We ran PBE on Tl4SiS4 in No. 82 and found that its ρ_calc is 6.14 g/cm³, its energy relative to competing phases is 23 meV per atom and its cohesive energy (E_coh) is 3.28 eV per atom. Experimentally, Tl4SiS4 (monoclinic) has a density of 6.59 g/cm³ (calculated from lattice parameters, X-ray).
We ran PBE on spinel CdAl2O4 and found that its ρ_calc is 5.05 g/cm³, its energy relative to competing phases is 17 meV per atom and its cohesive energy (E_coh) is 5.28 eV per atom.
When Ge2O3Cl2 in No. 148 is calculated with r²SCAN+rVV10, the ρ_calc is 3.06 g/cm³, the energy relative to competing phases is 156 meV per atom and the cohesive energy (E_coh) is 4.24 eV per atom.
When Hf3Ir2Pt13Sn2 in No. 123 is calculated with PBE, the ρ_calc is 18.65 g/cm³, the energy relative to competing phases is 21 meV per atom, the cohesive energy (E_coh) is 6.37 eV per atom and the DOS at EF is 0.38 per eV per atom.
We ran r2SCAN on Th2Co9Ni8 in No. 166 and found that its ρ_calc is 9.97 g/cm³, its energy relative to competing phases is 70 meV per atom, its cohesive energy (E_coh) is 4.95 eV per atom and its DOS at EF is 0.68 per eV per atom.
We ran r2SCAN on CaCe2Os3Si3 in P4/nmm and found that its ρ_calc is 8.81 g/cm³, its energy relative to competing phases is 27 meV per atom, its cohesive energy (E_coh) is 6.02 eV per atom and its DOS at EF is 0.77 per eV per atom.
We ran r2SCAN on Hf2VCo5B2 in No. 127 and found that its ρ_calc is 10.53 g/cm³, its cohesive energy (E_coh) is 5.78 eV per atom and its DOS at EF is 0.431 per eV per atom.
We ran r²SCAN+rVV10 on AgSbS2 in No. 146 and found that its ρ_calc is 4.70 g/cm³, its energy relative to competing phases is 90 meV per atom and its cohesive energy (E_coh) is 3.20 eV per atom. Measurements on AgSbS2 (miargyrite, C2/c) find a density of 5.25 g/cm³.